PBEsol gives ordered Sc0.2Al0.4Ga0.4N [Imm2, no. 44] a hole mass (harmonic mean over directions) of 0.862 m_e, a shear modulus (Hill average) of 77.84 GPa, a Young's modulus (Hill average) of 204.4 GPa, a Poisson's ratio (Hill average) of 0.313 and a longitudinal speed of sound in a polycrystal of 8.031 km/s.

BLYP gives Zn3Hg3Se5Te [C2/m] a density of states within about 0.4 eV of the Fermi level of 0.274 states/eV per atom.

HSE06 gives DyHgPb [F-43m, no. 216] a calculated band gap of 0.00 eV.

r2SCAN predicts that Ta8Cr [I4/mmm] has a density of 15.95 g/cm³, a mean distance to the nearest neighbour of 2.778 Å, a lattice constant a of 9.801 Å, a lattice constant c of 3.250 Å and a mean distance from the Ta site to its 14 nearest neighbours of 3.019 Å.

SevenNet-0+D3(BJ) (machine-learned potential) predicts that Zn4Sn4PNAs6 [P1, no. 1] has a formation energy of -0.08 eV per atom.

PBEsol+U predicts that Gd3Al [P4mm, no. 99] (remark: not the ground state) has a net magnetic moment of 0.00 μB per atom.

SCAN predicts that Au2CdGeSe2Te2 [Fmm2, no. 42] has a density of states within about 0.2 eV of the Fermi level of 0.102 states/eV per atom.

r2SCAN+D3(BJ) predicts that LuVPO [Pmma, no. 51] (at the lattice parameters of LuVAsO) has a calculated band gap of 0.49 eV.

PBEsol predicts that ZrTa2Fe3 [P4/mmm] has a density of states within about 0.2 eV of the Fermi level of 0.759 states/eV per atom, a spin polarisation near the Fermi level of 60.80 %, a shear modulus (Hill average) of 64.96 GPa, a Young's modulus (Hill average) of 176.4 GPa, an elastic constant C11 of 325.9 GPa and an elastic constant C12 of 155.2 GPa.

LDA predicts that Cs4SnO4 [C2/m, no. 12] has a mean electron effective mass of 0.37 electron masses.

rSCAN predicts that CsRbAgAs [P21/m, no. 11] (remark: doubtful: it includes the strain energy of another functional's geometry) has a formation energy of -0.43 eV per atom.

r2SCAN+SOC gives NaFeH3 [P63/mmc, no. 194] (all spins aligned parallel) a net magnetic moment of 0.39 μB per atom.